DFT results

Calculations on PaYO4 (I4_1/amd) (under biaxial strain of +3% in the (001) plane) with r2SCAN+D3(BJ) yield a min. optical phonon freq. at Γ (imag. as negative) of 126.3 cm-1, an average electronic part of the relative permittivity of 5.031, a static refractive index n(0) averaged over directions of 2.243 and an extraordinary minus ordinary refractive index of 0.009. With PBE, we obtain for SnPbLi2 (P4/mmm) a min. optical phonon freq. at Γ (imag. as negative) of 19.20 cm-1.